Simulation summary

Calculations on ordered GaAs0.75P0.25 (Cm, monoclinic) with HSE (remark: doubtful: it includes the strain energy of another functional's geometry) yield a GaAs–GaP mixing energy (P63mc endmembers as reference) of 6.657 meV per atom.